Simulation summary

With LDA, we obtain for the (100) face of θ-Al2Cu (15.2 Å slab) (remark: doubtful: it includes the strain energy of another functional's geometry) a surface energy of 1.53 J/m^2.
Calculations on the (100) surface of Cu4Al3 (space group C2/m) (4.2 Å film) with PET-OMAD-S (machine-learned potential) yield a surface energy of 1.60 J/m^2.
Calculations on the (111) face of fluorite-type lutetium dihydride (5.8 Å slab) with revPBE (remark: doubtful: it includes the strain energy of another functional's geometry) yield a surface energy of 0.77 J/m^2.
With PET-OMat-S (machine-learned potential), we obtain for the (11-20) face of hexagonal NbMoN2 (space group P-6m2) (4.4 Å slab) a surface energy of 1.57 J/m^2.
Calculations on the (101) face of tetragonal Sc2Co (space group I4/mcm) (4.2 Å slab) with GGA-PBE yield a surface energy of 1.23 J/m^2.
Calculations on the (11-20) face of trigonal Ti2ZrCN2 (space group P3m1) (4.6 Å slab) with r²SCAN (remark: doubtful: it includes the strain energy of another functional's geometry) yield a surface energy of 3.15 J/m^2.
With revTPSS, we obtain for the (100) face of tetragonal boron thiophosphate (space group I-4) (13.2 Å slab) (remark: doubtful: it includes the strain energy of another functional's geometry) a surface energy of 0.48 J/m^2.
With SCAN, we obtain for the (100) face of tetragonal sodium iron arsenide (space group P4/nmm) (9.7 Å slab) (remark: doubtful: it includes the strain energy of another functional's geometry) a surface energy of 1.15 J/m^2.
Calculations on the (0001) face of C40 tantalum disilicide (space group P6_422) (8.7 Å slab) with PET-OMAD-S (machine-learned potential) yield a surface energy of 2.26 J/m^2.
With PET-OMAD-S (machine-learned potential), we obtain for the (010) face of orthorhombic CuSn4 (space group Ccce) (18.1 Å slab) a surface energy of 0.36 J/m^2.
Calculations on the (11-20) surface of Ge3C (space group P-6m2) (3.6 Å film) with PET-OMat-S (machine-learned potential) yield a surface energy of 0.19 J/m^2.
Calculations on the (100) face of orthorhombic In3PAs2 (space group Imm2) (8.5 Å slab) with GGA-PBE (remark: doubtful: it includes the strain energy of another functional's geometry) yield a surface energy of 0.48 J/m^2.
Calculations on the (001) face of cubic ruthenium (space group Fm-3m) (9.4 Å slab) with LDA (remark: doubtful: it includes the strain energy of another functional's geometry) yield a surface energy of 3.74 J/m^2.
Calculations on the (110) face of cubic Fe2NiSi (space group F-43m) (5.9 Å slab) with GGA-PBE (remark: doubtful: it includes the strain energy of another functional's geometry) yield a surface energy of 2.01 J/m^2.
With PET-OMat-S (machine-learned potential), we obtain for the (100) face of tetragonal SrPdCdGa2 (space group P4/nmm) (4.4 Å slab) a surface energy of 0.63 J/m^2.
Calculations on the (001) face of monoclinic CoNiSi2 (space group P2_1) (8.8 Å slab) with SevenNet-0 (machine-learned potential) yield a surface energy of 0.93 J/m^2.